DFT results

* Mg5Pd4Au (#123): DFT (r2SCAN) hyperbolic window width 0.00 eV, mean imaginary dielectric constant ε₂ due to interband transitions at wavelengths of 800 to 2500 nm 29
* Au2Sb (#63): DFT (r2SCAN) hyperbolic window width 0.00 eV, mean imaginary dielectric constant ε₂ due to interband transitions at wavelengths of 800 to 2500 nm 55
* Y6Ru5Pd (#71): DFT (r2SCAN) hyperbolic window width 0.00 eV, mean imaginary dielectric constant ε₂ due to interband transitions at wavelengths of 800 to 2500 nm 24
* Pd3CuGe2 (Ibam): DFT (r2SCAN) hyperbolic window width 0.00 eV, mean imaginary dielectric constant ε₂ due to interband transitions at wavelengths of 800 to 2500 nm 32
* Y3Mg3AgGa2 (#189): DFT (r2SCAN) hyperbolic window width 0.00 eV, mean imaginary dielectric constant ε₂ due to interband transitions at wavelengths of 800 to 2500 nm 32
* SrMg4Pd (Pmma): DFT (r2SCAN) hyperbolic window width 0.00 eV, mean imaginary dielectric constant ε₂ due to interband transitions at wavelengths of 800 to 2500 nm 39
* Sr2Rh4GaGe3 (#115): DFT (r2SCAN) hyperbolic window width 0.00 eV, mean imaginary dielectric constant ε₂ due to interband transitions at wavelengths of 800 to 2500 nm 42
* LaAg3Al2 (#191): DFT (r2SCAN) hyperbolic window width 0.00 eV, mean imaginary dielectric constant ε₂ due to interband transitions at wavelengths of 800 to 2500 nm 31
* RhPdSn2 (#26): DFT (r2SCAN) hyperbolic window width 0.00 eV, mean imaginary dielectric constant ε₂ due to interband transitions at wavelengths of 800 to 2500 nm 30
* BaIr3Si2 (#191): DFT (r2SCAN) hyperbolic window width 0.00 eV, mean imaginary dielectric constant ε₂ due to interband transitions at wavelengths of 800 to 2500 nm 33
* Mg2CuZn3 (#166): DFT (r2SCAN) hyperbolic window width 0.00 eV, mean imaginary dielectric constant ε₂ due to interband transitions at wavelengths of 800 to 2500 nm 49
* BaAg6In6 (#71): DFT (r2SCAN) hyperbolic window width 0.00 eV, mean imaginary dielectric constant ε₂ due to interband transitions at wavelengths of 800 to 2500 nm 58
* Ca2Pd2Au (#15): DFT (r2SCAN) hyperbolic window width 0.00 eV, mean imaginary dielectric constant ε₂ due to interband transitions at wavelengths of 800 to 2500 nm 28
* FeNi2Zn (#47): DFT (r2SCAN) hyperbolic window width 0.00 eV, mean imaginary dielectric constant ε₂ due to interband transitions at wavelengths of 800 to 2500 nm 21
* CaPtIn4 (#63): DFT (r2SCAN) hyperbolic window width 0.00 eV, mean imaginary dielectric constant ε₂ due to interband transitions at wavelengths of 800 to 2500 nm 40
* Sr2Pt4InBi3 (#115): r2SCAN+rVV10 hyperbolic window width 0.00 eV, mean imaginary dielectric constant ε₂ due to interband transitions at wavelengths of 800 to 2500 nm 29
* Ca2Pd3AgAl4 (#115): DFT (r2SCAN) hyperbolic window width 0.00 eV, mean imaginary dielectric constant ε₂ due to interband transitions at wavelengths of 800 to 2500 nm 46
* BaSr2SnN (P4/mmm): r2SCAN+rVV10 hyperbolic window width 0.00 eV, mean imaginary dielectric constant ε₂ due to interband transitions at wavelengths of 800 to 2500 nm 4.4
* Ho2Ni2In (Cmmm): DFT (r2SCAN) hyperbolic window width 0.00 eV, mean imaginary dielectric constant ε₂ due to interband transitions at wavelengths of 800 to 2500 nm 35
* PrZn3 (#62): DFT (r2SCAN) hyperbolic window width 0.00 eV, mean imaginary dielectric constant ε₂ due to interband transitions at wavelengths of 800 to 2500 nm 40
* Y3Pd4Al2 (C2/m): DFT (r2SCAN) hyperbolic window width 0.00 eV, mean imaginary dielectric constant ε₂ due to interband transitions at wavelengths of 800 to 2500 nm 40
* RhPd2Al2 (Cmmm): DFT (r2SCAN) hyperbolic window width 0.00 eV, mean imaginary dielectric constant ε₂ due to interband transitions at wavelengths of 800 to 2500 nm 25
* SrNiAl9 (P63/mmc): DFT (r2SCAN) hyperbolic window width 0.00 eV, mean imaginary dielectric constant ε₂ due to interband transitions at wavelengths of 800 to 2500 nm 61
* MgRh2In2 (#74): DFT (r2SCAN) hyperbolic window width 0.00 eV, mean imaginary dielectric constant ε₂ due to interband transitions at wavelengths of 800 to 2500 nm 23
* HfAuZn11 (#12): DFT (r2SCAN) hyperbolic window width 0.00 eV, mean imaginary dielectric constant ε₂ due to interband transitions at wavelengths of 800 to 2500 nm 46
* Sc2Ni2Ag (#127): DFT (r2SCAN) hyperbolic window width 0.00 eV, mean imaginary dielectric constant ε₂ due to interband transitions at wavelengths of 800 to 2500 nm 39
* Mg2Ga13 (#166): DFT (r2SCAN) hyperbolic window width 0.00 eV, mean imaginary dielectric constant ε₂ due to interband transitions at wavelengths of 800 to 2500 nm 73
* ErZnIn (#194): DFT (r2SCAN) hyperbolic window width 0.00 eV, mean imaginary dielectric constant ε₂ due to interband transitions at wavelengths of 800 to 2500 nm 27
* Ba2TaO4 (#139): DFT (r2SCAN) hyperbolic window width 0.43 eV, mean imaginary dielectric constant ε₂ due to interband transitions at wavelengths of 800 to 2500 nm 3.0
* Ca2Ir2Zn3In (Cm): DFT (r2SCAN) hyperbolic window width 0.00 eV, mean imaginary dielectric constant ε₂ due to interband transitions at wavelengths of 800 to 2500 nm 37
* Sr5Mg4Ag (#123): DFT (r2SCAN) hyperbolic window width 0.00 eV, mean imaginary dielectric constant ε₂ due to interband transitions at wavelengths of 800 to 2500 nm 16
* Mg2Ag9In (#123): DFT (r2SCAN) hyperbolic window width 0.00 eV, mean imaginary dielectric constant ε₂ due to interband transitions at wavelengths of 800 to 2500 nm 19